Calculated properties

Within HSE06, P_Si substitutional impurity at the NiSi(212)∥Si(001) interface (1.69×10¹⁴/cm²) (remark: a nearly equal site gives another shift; an idealized interface; the same calculation in r2SCAN failed its lab check) is found to have a shift of the electron barrier (doped less clean) of -0.18 eV. H interstitial at the Ag(110)/GaAs(110) interface (2.2×10¹⁴/cm²) was studied in HSE06 (remark: another sort of site lies lower; a coarse k-mesh; an idealized interface; the same calculation in r2SCAN failed its lab check on Si and Ge), where its shift of the electron barrier (doped less clean) equals 0.14 eV. P in place of Ge at the interface of Y3Ge5(0001) on Ge(111) (1.2×10¹⁴ per cm²) was studied in HSE06 (remark: the Fermi level reaches a band edge; a coarse k-mesh; an idealized interface; the same calculation in r2SCAN failed its lab check), where its shift of the electron barrier (doped less clean) equals -0.07 eV. interstitial fluorine impurity at the interface between Al(001) and Si(001) (1.69×10¹⁴/cm²) was studied in HSE06 (remark: another sort of site lies lower; a lone dopant may differ; an idealized interface; the same calculation in r2SCAN failed its lab check), where its shift of the electron barrier (doped less clean) equals -0.01 eV. substitutional Sn on the Ge/Si site at the Ti5Si3(0001)/Si0.5Ge0.5(111) interface (0.63×10¹⁴/cm²) was studied in r2SCAN (remark: another sort of site lies lower; an idealized interface; this method failed its lab check), where its shift of the electron barrier (doped less clean) equals 0.00 eV. Bi in place of Si at the interface of NiSi(100) on Si(111) (1.3×10¹⁴ per cm²) was studied in HSE06 (remark: an idealized interface; the same calculation in r2SCAN failed its lab check), where its shift of the electron barrier (doped less clean) equals -0.02 eV. S in place of As at the interface of Au(001) on GaAs(001) (1.56×10¹⁴ per cm²) was studied in HSE06 (remark: a coarse k-mesh; a lone dopant may differ; an idealized interface; the same calculation in r2SCAN failed its lab check on Si and Ge), where its shift of the electron barrier (doped less clean) equals -0.35 eV. CoSi2(110) film on Si(110) substrate, Mo on the Co site at the interface (0.8×10¹⁴/cm²) was studied in r2SCAN (remark: another sort of site lies lower; an idealized interface; this method failed its lab check), where its shift of the electron barrier (doped less clean) equals -0.03 eV.